We ran rMS-RPBEl on the (110) surface of Cu7Al3 (space group C2/m) (14.3 Å film) and found that its density of states within about 0.2 eV of the Fermi energy is 0.290 states/eV per atom.

When the (010) surface of La2Cu2O5 (space group Pbam) (20.8 Å film) is calculated with DFT (r2SCAN), the density of states within about 0.2 eV of the Fermi energy is 0.295 states/eV per atom.

We ran rVV10 on the (11-20) surface of CaMg6Y2 (space group P6/mmm) (13.5 Å film) and found that its density of states within about 0.2 eV of the Fermi energy is 1.121 states/eV per atom.

When a (001)-oriented slab of HfVO4 (film thickness ca. 10 Å, Miller indices {110} referred to the underlying tetragonal lattice) is calculated with mBEEF, the density of states within about 0.2 eV of the Fermi energy is 0.228 states/eV per atom, the spin polarization near E_F is 100 % and the largest atomic spin magnetic moment is 1.325 μ_B.

We ran hybrid DFT (HSE06) on Mg2ScZn (space group I4/mmm) and found that its density of states within about 0.2 eV of the Fermi energy is 0.332 states/eV per atom.

When the (110) facet of Ti4IrAu (space group No. 123) (6.4-Å-thick slab) is calculated with hybrid DFT (HSE06), the density of states within about 0.2 eV of the Fermi energy is 0.648 states/eV per atom.

We ran hybrid DFT (HSE06) on the (10-10) surface of Pd2AuTe6 (space group P-31m) (12.3 Å film) and found that its density of states within about 0.2 eV of the Fermi energy is 0.394 states/eV per atom.

When the (110) facet of Ca2YZn3 (space group No. 123) (7.6-Å-thick slab) is calculated with DFT (r2SCAN) (remark: doubtful), the density of states within about 0.2 eV of the Fermi energy is 0.926 states/eV per atom.

We ran vdW-DF2 on a two-dimensional structure of TaMo2Se6 (space group No. 8) (2-layer slab) and found that its density of states within about 0.2 eV of the Fermi energy is 0.443 states/eV per atom.

We ran hybrid DFT (HSE06) on the (001) facet of TaPt2Pd (space group No. 59) (14.5-Å-thick slab) and found that its density of states within about 0.2 eV of the Fermi energy is 0.337 states/eV per atom.

We ran r2SCAN+SOC on the (010) facet of Rh5Sn (space group No. 65) (17.4-Å-thick slab) and found that its density of states within about 0.2 eV of the Fermi energy is 1.182 states/eV per atom.

When the (100) facet of Ta2MoSi2 (space group No. 127) (9.8-Å-thick slab) is calculated with DFT (PBEsol), the density of states within about 0.2 eV of the Fermi energy is 0.488 states/eV per atom.

When the (100) surface of La2Cu2Ga (space group Immm) (4.3 Å film) is calculated with hybrid DFT (HSE06), the density of states within about 0.2 eV of the Fermi energy is 0.756 states/eV per atom.

When CaLa2Zn (space group No. 71) is calculated with vdW-DF-cx, the density of states within about 0.2 eV of the Fermi energy is 1.014 states/eV per atom and the ⟨v_F⟩ is 3.094 10⁵ m/s.

When the (110) surface of Co2Pt3 (space group I4/mmm) (7.6 Å film) is calculated with HSE12s, the density of states within about 0.2 eV of the Fermi energy is 0.248 states/eV per atom, the spin polarization near E_F is -5.12 % and the largest atomic spin magnetic moment is 2.697 μ_B.

When the (110) facet of Ru3B (space group No. 63) (13.3-Å-thick slab) is calculated with DFT (PBEsol), the density of states within about 0.2 eV of the Fermi energy is 0.934 states/eV per atom.

We ran hybrid DFT (HSE06) on the (001) facet of InAlPSb (space group No. 11) (9.7-Å-thick slab) and found that its density of states within about 0.2 eV of the Fermi energy is 0.340 states/eV per atom.

We ran DFT (r2SCAN) on the (100) facet of CoNi2Au3Sn6 (space group No. 12) (12.7-Å-thick slab) and found that its density of states within about 0.2 eV of the Fermi energy is 0.573 states/eV per atom.

We ran DFT (r2SCAN) on the (10-11) facet of Ta6Co7 (space group No. 166) (8.2-Å-thick slab) and found that its density of states within about 0.2 eV of the Fermi energy is 1.280 states/eV per atom.

We ran DFT (LDA) on the (001) facet of TiTa (space group No. 129) (6.4-Å-thick slab) and found that its density of states within about 0.2 eV of the Fermi energy is 1.191 states/eV per atom.

We ran optB88-vdW on the (010) surface of TaMoN (space group Cm) (5.9 Å film) (remark: doubtful: the cells may differ in a second way, such as a distortion that only some of them made, so their differences needn't come from the stated change) and found that its density of states within about 0.2 eV of the Fermi energy is 0.611 states/eV per atom.

When a two-dimensional structure of MnSeF (space group No. 156) (3-layer slab) is calculated with r2SCAN+rVV10, the density of states within about 0.2 eV of the Fermi energy is 0.316 states/eV per atom, the spin polarization near E_F is 99.99 % and the largest atomic spin magnetic moment is 4.008 μ_B.

When the (100) facet of BaSr2Ga2Si2 (space group No. 71) (10.4-Å-thick slab) is calculated with DFT (PBEsol), the density of states within about 0.2 eV of the Fermi energy is 0.806 states/eV per atom.

When the (001) facet of CeTiGe (space group No. 129) (15.5-Å-thick slab) is calculated with DFT (LDA), the density of states within about 0.2 eV of the Fermi energy is 2.909 states/eV per atom, the spin polarization near E_F is 24.90 % and the largest atomic spin magnetic moment is 0.612 μ_B.

We ran DFT (PBEsol) on the (101) facet of Mo4Rh5Zn (space group No. 123) (8.1-Å-thick slab) and found that its density of states within about 0.2 eV of the Fermi energy is 0.901 states/eV per atom.

When Ru2Co (space group P-3m1) is calculated with HISS, the density of states within about 0.2 eV of the Fermi energy is 0.402 states/eV per atom, the spin polarization near E_F is 2.80 % and the largest atomic spin magnetic moment is 2.002 μ_B.

We ran vdW-DF3-opt2 on the (110) facet of Y4AgZn (space group No. 123) (12.5-Å-thick slab) and found that its density of states within about 0.2 eV of the Fermi energy is 1.432 states/eV per atom.

When the (010) facet of Ag2AlTe3 (space group No. 9) (6.6-Å-thick slab) is calculated with DFT (r2SCAN), the density of states within about 0.2 eV of the Fermi energy is 0.769 states/eV per atom.

We ran DFT (LDA) on the (110) facet of Nb2CN (space group No. 36) (4.1-Å-thick slab) and found that its density of states within about 0.2 eV of the Fermi energy is 0.698 states/eV per atom.

When the (110) facet of Au4Ag7Sb (space group No. 12) (11.2-Å-thick slab) is calculated with DFT (r2SCAN), the density of states within about 0.2 eV of the Fermi energy is 0.257 states/eV per atom.

When TaFeTe2 (space group No. 156) is calculated with r2SCAN+D3(BJ), the density of states within about 0.2 eV of the Fermi energy is 0.207 states/eV per atom, the ⟨v_F⟩ is 2.100 10⁵ m/s, the spin polarization near E_F is -80.34 % and the largest atomic spin magnetic moment is 1.414 μ_B.

We ran hybrid DFT (HSE06) on a (101)-oriented slab of Mg2Y3Sc (film thickness ca. 14 Å, Miller indices {301} referred to the underlying tetragonal lattice) and found that its density of states within about 0.2 eV of the Fermi energy is 0.997 states/eV per atom.